MgPd₁₄Sb (space group No. 123), cadmium substituting for palladium (site 1 of 5), site fraction 1/28 by r2SCAN+SOC → density of states within about 0.4 eV of the Fermi level 0.985 states/eV per atom